r2SCAN run on Cu(111)/bcc Ta(110) CSL heterointerface containing Br, one solute atom per 0.78 nm², matched at 14:10 surface cells, rotated by 10.2°, Ta strained by 3.1% and -2.7% (remark: not checked against measurements; an idealized interface, with no sites tried inside the Ta) finished: minimum segregation energy over all sites, relative to a substitutional site in bulk Cu (negative if bound) = -0.79 eV
RPBE run on interfacial F at coincident Cu(111)/Ti(0001), one solute atom per 0.66 nm², matched at 4:3 surface cells, rotated by 30°, Ti strained by -0.6% and -0.6% (remark: not checked against measurements; an idealized interface, with no sites tried inside the Ti) finished: minimum segregation energy over all sites, relative to a substitutional site in bulk Cu (negative if bound) = -2.26 eV
PBEsol run on Ge at the Σ5 (001) twist grain boundary in fcc Cu, one solute atom per 0.64 nm² (remark: the same calculation in r2SCAN missed its lab check) finished: minimum segregation energy over all sites, relative to a substitutional site in bulk Cu (negative if bound) = -0.25 eV
r2SCAN run on Br at the coincidence interface of Cu(111) with Ru(0001), substituting on the most compressed Cu site, one solute atom per 0.72 nm², matched at 13:12 surface cells, rotated by 16.1°, Ru strained by -2.7% and -2.7% (remark: not checked against measurements; an idealized interface, with no sites tried inside the Ru) finished: energy change on moving the solute from a substitutional site in bulk Cu to the segregation site = 0.10 eV
r2SCAN run on Au segregant at the Ta-terminated Cu(111)/WC-type TaN(0001) coincidence interface, substituting for Cu 1.1 Å from the interface plane, one solute atom per 0.66 nm², matched at 4:3 surface cells, rotated by 30°, TaN strained by -0.6% and -0.6% (remark: not checked against measurements; an idealized interface, with no sites tried inside the TaN) finished: energy change on moving the solute from a substitutional site in bulk Cu to the segregation site = 0.17 eV
r2SCAN run on P segregated to the coincidence interface between Cu(111) and N-terminated wurtzite AlN(000-1), substituting on the most open Cu site, one solute atom per 0.72 nm², matched at 13:9 surface cells, rotated by 13.9°, AlN strained by -2.2% and -2.2% (remark: not checked against measurements; an idealized interface, with no sites tried inside the AlN; the cell's two interfaces act on each other across the thin layer) finished: energy change on moving the solute from a substitutional site in bulk Cu to the segregation site = -0.41 eV
r2SCAN run on Mn at the Cu/α-Al2O3 coincidence phase boundary, (111) plane of Cu against the O-terminated (0001) plane of α-Al2O3, most stable interstitial site, one solute atom per 0.72 nm², matched at 13:4 surface cells, rotated by 13.9°, Al2O3 strained by -4.2% and -4.2% (remark: not checked against measurements; an idealized interface, with no sites tried inside the Al2O3; the host has moments that may be an artifact; the boundary rebuilt around the solute) finished: energy change on moving the solute from a substitutional site in bulk Cu to the segregation site = -3.19 eV
r²SCAN+rVV10 run on Zr at the coherent interface of Cu(111) with two sheets of h-BN, substituting on the most open Cu site, one solute atom per 0.66 nm², matched at 1:1 surface cells, rotated by 0°, BN strained by 0.7% and 0.7% (remark: not checked against measurements; an idealized interface, with no sites tried inside the BN) finished: energy change on moving the solute from a substitutional site in bulk Cu to the segregation site = -0.59 eV